amorphous Si₃₆O₇₅H₆ cell representing SiO₂ with one OH per six silicon atoms, reaction Si-O + CH3OH → Si-OCH3 + H-O of one molecule with one Si-O bond, scission of a representative 1.64 Å bond, with 4 O around the attacked silicon and 2 Si subtending 132° at the leaving oxygen | PBE0-D3(BJ) on r²SCAN+rVV10 geometries (remark: barely checked against measurements; the glass is a bond-switching model; probably about 0.2 eV too low, to judge by coupled cluster on molecules; leaves out any barrier to the bond's final parting) | energy barrier relative to the most stable pre-reaction complex at the bond: 2.08 eV